Simulation summary

Within r²SCAN+D3(BJ), SnSi2GeO8 [P1] (remark: doubtful: it includes the strain energy of another functional's geometry) is found to have an energy of mixing ΔE_mix (reference states: SnSi3O8 and SnGe3O8, both in space group C2) of 1.929 meV per atom.